First-principles data

rev-vdW-DF2 gives OH adsorbed on Ir(211) precovered with 1.6 (EtCp) per nm² (1.82 nm² cell) a nearest surface Ir distance from adsorbate O of 2.12 angstrom and a d(O–H) in the adsorbate of 0.98 angstrom.